Simulation summary

| formula | case | theory | remark | M–O chain-axis lattice parameter [Å] | lattice constant along the halogen-bridged axis [Å] | vertical centre-to-centre distance between the highest and lowest atoms [Å] | metal dimerisation, long minus short metal-metal distance across the halogen bridges [Å] |
|---|---|---|---|---|---|---|---|
| two-dimensional TaOI₂ monolayer with the NbOI₂-type lattice | relaxed from a polar initial structure | DFT-LDA | not checked against measurements; it has no polar well | 3.842 | 7.345 | 4.56 | 1.258 |